Crystal, System, Theory, Remark, Result
amorphous HfO2 with no terminating surface groups, "reaction Hf(NMe2)4 → Hf(NMe2)3* + NMe2* (Hf(NMe2)4 = tetrakis(dimethylamido)hafnium), A = 1.19 nm² per cell", rev-vdW-DF2//r2SCAN+rVV10, r2SCAN+rVV10 missed its lab check on barriers; one patch of a glass that a learned potential made; other bonds change too, transition-state energy (relative to the separated reactants) -2.93 eV
amorphous SiO2 with 4.1 OH/nm², "reaction O-H* + Hf(NMe2)4 → O-Hf(NMe2)3* + HNMe2 (Hf(NMe2)4 = tetrakis(dimethylamido)hafnium) at a full inhibitor layer of benzotriazole (bound by benzotriazole + OH* → C6H4N3* + H2O; 2.1 per nm²), A = 1.45 nm² per cell", HSE06-D3(BJ)//r2SCAN+rVV10, not checked against measurements; one patch of a glass that a learned potential made; the slab has a lower form, transition-state energy (relative to the separated reactants) -0.29 eV; activation barrier (from the adsorbed state) 0.66 eV; reaction energy (from the separated reactants to the adsorbed products) -1.99 eV; reaction energy (from the separated reactants to the separated products) -1.44 eV
amorphous Al2O3 with 7.2 OH/nm², "reaction Mo(CO)6 → Mo(CO)5* + CO at a full inhibitor layer of 1,2,4-triazole (bound by triazole + OH* → C2H2N3* + H2O; 2.7 per nm²), less one molecule per cell,, A = 1.11 nm² per cell", ωB97M-V//r2SCAN+rVV10, not checked against measurements; one patch of a glass that a learned potential made; the slab has a lower form, transition-state energy (relative to the separated reactants) 0.65 eV; activation barrier (from the adsorbed state) 1.33 eV; reaction energy (from the separated reactants to the adsorbed products) -0.07 eV; reaction energy (from the separated reactants to the separated products) 0.23 eV
bare W(110), "reaction [C4H11O3P]* + Ru(tmm)(CO)3 → [C4H11O3P]Ru(tmm)(CO)2* + CO (Ru(tmm)(CO)3 = tricarbonyl(trimethylenemethane)ruthenium) at a full inhibitor layer of butylphosphonic acid (bound by BuPO3H2 → PC4H10O3* + ½ H2; 5.4 per nm²), less one molecule per cell,, 1.48 nm² cell", optB88-vdW//r2SCAN+rVV10, "not checked against measurements; a structure isn't fully relaxed; from a constrained structure, not a true saddle; the reference layer relaxed to a lower form", transition-state energy (relative to the separated reactants) 3.45 eV; activation barrier (from the adsorbed state) 4.04 eV
amorphous WO3 with 4.1 OH per nm² (a model of tungsten's native oxide), "reaction O-H* + MoCl5 → O-MoCl4* + HCl at a full inhibitor layer of butylphosphonic acid (bound by BuPO3H2 + OH* → PC4H10O3* + H2O; 1.4 per nm²), 1.46 nm² cell", HSE06-D3(BJ)//r2SCAN+rVV10, "not checked against measurements; from a constrained structure, not a true saddle; one patch of a glass that a learned potential made; the products lie above the transition state", "transition-state energy (relative to the separated reactants) 0.13 eV; shift of the transition-state energy by the inhibitor (inhibited less uninhibited surface, each at its best site) 0.38 eV"
clean (111) facet of Cu, "reaction RuO4 → RuO3* + O* at a full inhibitor layer of pyrrole (bound by pyrrole → C4H4N* + ½ H2; 4.0 per nm²), A = 1.48 nm² per cell", r2SCAN+rVV10, "not checked against measurements; the inhibitors move aside, over an unknown barrier", "transition-state energy (relative to the separated reactants) -2.23 eV; activation barrier (from the adsorbed state) 1.08 eV; shift of the transition-state energy by the inhibitor (inhibited less uninhibited surface, each at its best site) 0.58 eV; reaction energy (from the separated reactants to the adsorbed products) -2.74 eV"
amorphous Ta2O5 with 4.7 OH/nm², "reaction Ru(tmm)(CO)3 → Ru(tmm)(CO)2* + CO (Ru(tmm)(CO)3 = tricarbonyl(trimethylenemethane)ruthenium) at a full inhibitor layer of aniline (bound by aniline + OH* → C6H6N* + H2O; 3.9 per nm²), A = 1.27 nm² per cell", optB88-vdW//r2SCAN+rVV10, "not checked against measurements; from a constrained structure, not a true saddle; one patch of a glass that a learned potential made; the slab has a lower form", "transition-state energy (relative to the separated reactants) 3.46 eV; activation barrier (from the adsorbed state) 4.20 eV; shift of the transition-state energy by the inhibitor (inhibited less uninhibited surface, each at its best site) 2.92 eV"
bare Ru(0001), "reaction [C6H17N2Si]* + Ru(chd)(CO)3 → [C6H17N2Si]Ru(chd)(CO)2* + CO (Ru(chd)(CO)3 = tricarbonyl(1,3-cyclohexadiene)ruthenium) at a full inhibitor layer of bis(dimethylamino)dimethylsilane (bound by SiMe2(NMe2)2 → SiC6H17N2* + ½ H2; 1.9 per nm²), 1.57 nm² cell", rev-vdW-DF2//r2SCAN+rVV10, "not checked against measurements; a spectator ligand has slipped on or left its metal; from a constrained structure, not a true saddle; the true top may be higher", transition-state energy (relative to the separated reactants) 1.56 eV; activation barrier (from the adsorbed state) 2.04 eV
(2×1)-reconstructed Si(100) carrying one H on every dimer atom, "etch step (*Si)SiI3 + I(g) → *Si• + SiI4(g) (I• breaking the last Si-Si back bond; once the site has reacted with 2 HI), surface area of 1.18 nm² per cell", RPBE//r2SCAN+rVV10, r2SCAN+rVV10 missed its lab check on barriers; a barrierless path may exist; a lower path may exist; its electronic state is in doubt; other bonds change too; semilocal DFT tends to lower or remove radicals' barriers; without the halogen atom's spin-orbit coupling, transition-state energy (relative to the separated reactants) 0.93 eV
clean (110) facet of Mo, "reaction Mo(NtBu)2(NMe2)2 → Mo(NtBu)(NMe2)2* + NtBu* (Mo(NtBu)2(NMe2)2 = bis(tert-butylimido)bis(dimethylamido)molybdenum) at a full inhibitor layer of 3-hexyne (bound by hexyne → C6H9* + ½ H2; 3.3 per nm²), A = 1.54 nm² per cell", rev-vdW-DF2//r2SCAN+rVV10, "not checked against measurements; from a constrained structure, not a true saddle; its electronic state is in doubt", "transition-state energy (relative to the separated reactants) 5.76 eV; activation barrier (from the adsorbed state) 6.41 eV; shift of the transition-state energy by the inhibitor (inhibited less uninhibited surface, each at its best site) 9.97 eV"
"OH/NH-covered β-Si3N4(0001), with 6.0 OH nm⁻² and 6.0 NH nm⁻²", "reaction O-[C3H9Si]* + Hf(NMe2)4 → O-Hf(NMe2)3* + [C3H9Si]NMe2 (Hf(NMe2)4 = tetrakis(dimethylamido)hafnium) at a full inhibitor layer of (dimethylamino)trimethylsilane (bound by SiMe3(NMe2) + H* → SiC3H9* + C2H7N; 2.0 per nm²), A = 1.50 nm² per cell", r2SCAN+rVV10, "not checked against measurements; from a constrained structure, not a true saddle; the slab has a lower form", transition-state energy (relative to the separated reactants) 1.76 eV; activation barrier (from the adsorbed state) 2.31 eV
amorphous TiO2 with 4.1 OH per nm², "reaction O-H* + MoO2Cl2 → O-MoO2Cl* + HCl at a full inhibitor layer of ethanol (bound by EtOH + OH* → C2H5O* + H2O; 4.1 per nm²), less one molecule per cell,, 1.46 nm² cell", optB88-vdW//r2SCAN+rVV10, "not checked against measurements; from a constrained structure, not a true saddle; one patch of a glass that a learned potential made; the products lie above the transition state", "transition-state energy (relative to the separated reactants) -0.28 eV; shift of the transition-state energy by the inhibitor (inhibited less uninhibited surface, each at its best site) 0.50 eV"
GeS2 glass, "reaction S-S + HF → S-F + H-S of one molecule with one S-S bond, at one 2.05 Å bond picked for a low transition state and as typical, with the attacked S bonded to 1 S and 1 Ge, and the leaving S to 1 S and 1 Ge at an angle of 100° to the bond", rev-vdW-DF2 on r2SCAN+rVV10 geometries, "barely checked against measurements; a learned potential made the glass; other bonds change too; probably about 0.2 eV too low, to judge by coupled cluster on molecules; the highest of 2 saddles; a higher saddle may lie on the way", transition-state energy (relative to the free gas and the empty glass) 1.81 eV; activation barrier (from the molecule's lowest state beside the bond) 2.13 eV
AlN(0001) with 0.75 ML NH2 + 0.25 ML NH3 on the surface Al atoms, "reaction N-H* + Mo(C6H6)2 → N-Mo(C6H6)(C6H6·H)*, A = 1.00 nm² per cell", rev-vdW-DF2//r2SCAN+rVV10, r2SCAN+rVV10 missed its lab check on barriers; a lower path may exist; a structure isn't fully relaxed; the polar slab has an unscreened field, transition-state energy (relative to the separated reactants) 2.89 eV
w-CoO(0001) with a bridging OH density of 5.7 × 10¹⁴ cm⁻² (Co native oxide model), "reaction O-H* + Hf(NMe2)4 → O-Hf(NMe2)3* + HNMe2 (Hf(NMe2)4 = tetrakis(dimethylamido)hafnium) at a full inhibitor layer of butanethiol (bound by BuSH + OH* → C4H9S* + H2O; 5.7 per nm²), less one molecule per cell,, A = 1.40 nm² per cell", optB88-vdW//r2SCAN+rVV10, "not checked against measurements; from a constrained structure, not a true saddle; this method nearly closes the oxide's gap", transition-state energy (relative to the separated reactants) 2.93 eV; activation barrier (from the adsorbed state) 3.70 eV
bare TiN(100), "reaction W(CO)6 → W(CO)5* + CO* at a full inhibitor layer of butanethiol (bound by BuSH → C4H9S* + ½ H2; 5.6 per nm²), less one molecule per cell,, 1.78 nm² cell", r2SCAN+rVV10, not checked against measurements; an unconfirmed saddle; the reference layer relaxed to a lower form, "transition-state energy (relative to the separated reactants) 2.38 eV; shift of the transition-state energy by the inhibitor (inhibited less uninhibited surface, each at its best site) 3.52 eV"
"Cu2O(100) with bridging OH at an areal density of 5.6/nm², standing in for copper's native oxide", "reaction O-[C6H11]* + Hf(NMe2)4 → O-Hf(NMe2)3* + [C6H11]NMe2 (Hf(NMe2)4 = tetrakis(dimethylamido)hafnium) at a full inhibitor layer of 3-hexyne (bound by hexyne + H* → C6H11*; 2.8 per nm²), A = 1.43 nm² per cell", HSE06-D3(BJ)//r2SCAN+rVV10, "not checked against measurements; a higher saddle may lie on the way; from a constrained structure, not a true saddle", transition-state energy (relative to the separated reactants) 2.89 eV; activation barrier (from the adsorbed state) 3.49 eV
Al2SiO5 glass, "reaction Al-O + H2O → Al-OH + H-O of one molecule with one Al-O bond, one bond selected for low E_TS, r = 1.92 Å, CN(attacked Al) = 5 O, CN(leaving O) = 3 Al, θ(Al–O–Al) = 124° and 127° relative to the bond", r2SCAN+rVV10, "barely checked against measurements; a learned potential made the glass; probably about 0.2 eV too low, to judge by coupled cluster on molecules; the search is unsure in glasses with a metal; a higher saddle may lie on the way", transition-state energy (relative to the free gas and the empty glass) -1.19 eV; activation barrier (from the molecule's lowest state beside the bond) 0.55 eV
"BPSG (Si28B6P4O75 model, Si:B:P = 14:3:2)", "reaction Si-O + NH3 → Si-NH2 + H-O of one molecule with one Si-O bond, attack at the Si of one SiO4 unit, 1.61 Å bond taken as typical, leaving O shared by 2 Si with a bridging angle of 150°", r2SCAN+rVV10, "barely checked against measurements; the glass is a bond-switching model; probably about 0.2 eV too low, to judge by coupled cluster on molecules", transition-state energy (relative to the free gas and the empty glass) 1.83 eV